Calculated properties

Formula & Symmetry & Functional & Energy of formation [eV per atom] \\
\hline
HfLaRh₂ & #123 & r2SCAN+SOC & -0.8 \\
GeTe₄Y₅ & #87 & r2SCAN+rVV10 & -1.6 \\